Computed values

cubic BeO (space group Fm$\bar{3}$m, No. 225) | TASK | theoretical band gap 10.90 eV; vs measured: BeO (P63mc): band gap = 10.6 eV
monoclinic Ti$_3$W$_5$ (space group C2, No. 5) | HSE06 | density of states within about 0.2 eV of the Fermi level 0.771 states/eV per atom